## tetragonal LiB2PN4 (#121)
r2SCAN results
formation energy per atom: -0.85 eV per atom